First-principles data

compound  symmetry  method  free-carrier plasma frequency [eV]  rms Fermi velocity ⟨v_F²⟩^(1/2) [×10⁵ m/s]  figure of merit ρ0λ [×10⁻¹⁶ Ω m²]  smallest principal plasma frequency [eV]  maximum plasma energy ħω_p [eV]  ρλ along the most favorable axis [×10⁻¹⁶ Ω m²]
Au3GaMg  No. 59  r²SCAN  6.58  9.68  11.5  5.85  7.09  10.1
Y2CuIn3  P3m1  r²SCAN  2.09  5.16  60.4  1.40  2.37  48.3